DFT results

(101̄4) MgCl₂, reaction Mg* + 2 Cl* + 2 SMe2(g) → Mg vacancy + MgCl2(SMe2)2(g) at a top Mg atom (originally bonded to 5 Cl), cell area 1.56 nm² / r2SCAN+rVV10 (remark: not checked against measurements) / net reaction energy per atom removed 1.39 eV
amorphous In-Ga oxide (In:Ga = 1:5), O atom (bonded to 3 Ga; 2.69 Å from the defect) at interstitial H (charge -1; as H on metal; nearest metals Ga at 1.6 Å, Ga at 2.3 Å, Ga at 2.4 Å, Ga at 2.9 Å and In at 3.2 Å) / r²SCAN (remark: such values missed their lab check; a learned potential made the glass; usually not the lowest form at this charge) / C_Q (e²qQ/h) of ¹⁷O 6.68 MHz / electric field gradient asymmetry parameter 0.11